First-principles data

Within PW91, tetragonal Ag2 In1 O5 Sb1 in P4mm is found to have a D(E) averaged from about 0.2 eV below to about 0.2 eV above E_F of 0.588 states/eV per atom.
A sheet of PtSe (on the lattice of PtTe) was studied in GGA-PBEsol, where its D(E) averaged from about 0.2 eV below to about 0.2 eV above E_F equals 0.715 states/eV per atom.
CuAgInSn in P3m1 was studied in r²SCAN, where its D(E) averaged from about 0.2 eV below to about 0.2 eV above E_F equals 0.367 states/eV per atom and its average Fermi velocity equals 9.909 10⁵ m/s.
trigonal Al2 Ge2 Te5 in P3̄m1 was studied in DFT-LDA (remark: doubtful), where its D(E) averaged from about 0.2 eV below to about 0.2 eV above E_F equals 0.146 states/eV per atom.
Within r²SCAN, face-centered cubic aluminium (at p = 8 GPa) is found to have a D(E) averaged from about 0.2 eV below to about 0.2 eV above E_F of 0.326 states/eV per atom, an average Fermi velocity of 15.50 10⁵ m/s and a m.p. of 1570 K. As measured, Al (Fm-3m) at ambient pressure has a melting point of 660.37 °C (freezing point, IPTS-68 scale).
Within GGA-PBE, ZrCu2Cd in Fm-3m is found to have a D(E) averaged from about 0.2 eV below to about 0.2 eV above E_F of 0.367 states/eV per atom, an average Fermi velocity of 5.351 10⁵ m/s, a Voigt–Reuss–Hill shear modulus of 50.61 GPa, a Young's modulus E in the Hill approximation of 132.3 GPa, a c11 of 153.2 GPa and a c12 of 94.60 GPa.
hexagonal ordered Ta₀.₅Nb₀.₅P in P6̄m2 (+2.25% equibiaxial strain in (0001)) was studied in PBEsol+SOC (remark: doubtful), where its D(E) averaged from about 0.2 eV below to about 0.2 eV above E_F equals 0.222 states/eV per atom.
Within GGA-PBE, a 2D slab of HfZrMoSe₆ (hafnium zirconium molybdenum selenide) is found to have a D(E) averaged from about 0.2 eV below to about 0.2 eV above E_F of 0.396 states/eV per atom, an electron spin polarization in an energy window around E_F of 55.47 % and a maximum spin magnetic moment on a single atom of 1.487 μ_B.